Computed values

dissociation of adsorbed (CH3)2NNH2 to adsorbed N(CH3)2 and NH2 on the Mo(110) surface with CH2CHCH2 preadsorbed at a coverage of 2.7 nm⁻², 1.12 nm² surface supercell; rev-vdW-DF2 (remark: the layer rearranges into a higher form than its reference, and a lower one may exist); N–N distance at the transition state (breaking bond): 1.80 Å; TS imaginary mode frequency with a frozen slab (absolute value): 540 cm⁻¹; net QTAIM charge on the adsorbate in the transition state: -0.23 e; ΔZPE‡ (forward): -0.09 eV
reaction N2H4* → 2 NH2* on Ru(0001) precovered with 1.3 dmpd per nm², 1.59 nm² cell, dmpd: 2,4-dimethylpentadienyl; rev-vdW-DF2; N–N distance at the transition state (breaking bond): 1.85 Å; TS imaginary mode frequency with a frozen slab (absolute value): 421 cm⁻¹; net QTAIM charge on the adsorbate in the transition state: -0.14 e; ΔZPE‡ (forward): -0.10 eV